First-principles data

## α-PbO2-type GeO2 [Pbcn], (010) surface, 10.8 Å film
WC results
remark: doubtful: it includes the strain energy of another functional's geometry
E_surf: 1.63 J/m^2

## SnPbSeTe [P4/nmm], (100) surface, 4.4 Å film
DFT (r2SCAN) results
E_surf: 0.18 J/m^2

## MgPb3 [P-6m2, hexagonal], (11-20) surface plane, film 3.5 angstroms in thickness
DFT (PBEsol) results
remark: doubtful: it includes the strain energy of another functional's geometry
E_surf: 0.51 J/m^2

## In2CS [R3m], (11-20) surface, 3.8 Å film
DFT (LDA) results
remark: doubtful: it includes the strain energy of another functional's geometry
E_surf: 0.87 J/m^2

## body-centered cubic Sr, (001) surface plane, film 11.7 angstroms in thickness
r2SCAN+rVV10 results
remark: doubtful: it includes the strain energy of another functional's geometry
E_surf: 0.43 J/m^2

## Pd2PtCo3O6 [C2/m, monoclinic], (100) surface plane, film 19.0 angstroms in thickness
PET-MAD-S 1.6 (machine-learned potential) results
E_surf: 2.66 J/m^2

## ZrTiSiGe [P21/m, monoclinic], (100) surface plane, film 9.7 angstroms in thickness
DFT (PBE) results
remark: doubtful: it includes the strain energy of another functional's geometry
E_surf: 1.83 J/m^2

## NaNO2 [Imm2], (110) surface, 15.2 Å film
MACE-MPA-0 (machine-learned potential) results
E_surf: 0.19 J/m^2

## TiSi [Cmmm], (010) surface, 8.4 Å film
DFT (PBEsol) results
remark: doubtful: it includes the strain energy of another functional's geometry
E_surf: 1.41 J/m^2

## pyrite PdSe2, (001) surface plane, film 9.4 angstroms in thickness
SevenNet-0 (machine-learned potential) results
E_surf: -0.01 J/m^2

## Ga2Se3 [R-3c], (10-11) surface, 8.0 Å film
DFT (PBEsol) results
E_surf: 0.00 J/m^2

## CdCoO2 [R-3m], (10-10) surface, 5.3 Å film
DFT (r2SCAN) results
remark: doubtful: it includes the strain energy of another functional's geometry
E_surf: 0.90 J/m^2